Calculated properties

## MoBr6 in P-31m, at 1.5 GPa
r²SCAN+D3(BJ) results
theoretical minimum vertical band gap: 0.257 eV

## Ba2InAsO6 in Fm-3m
HISS+SOC results
theoretical minimum vertical band gap: 3.020 eV

## RbLiCdS2 in I-4m2
evGW0@r²SCAN results
theoretical minimum vertical band gap: 3.660 eV

## BaAg2SnS2Se2 in C2
DFT-LDA results
theoretical minimum vertical band gap: 0.779 eV

## LiGeP in P3m1
SCAN results
theoretical minimum vertical band gap: 2.009 eV

## CsScSe2 in R-3m
DFT-LDA results
theoretical minimum vertical band gap: 1.740 eV

## half-Heusler titanium cobalt antimonide in F-43m
optB88-vdW results
theoretical minimum vertical band gap: 1.686 eV

## Mg2In3GaO8 in R-3m, -3.6% equibiaxial strain in (11-20)
HSEsol+SOC results
theoretical minimum vertical band gap: 3.680 eV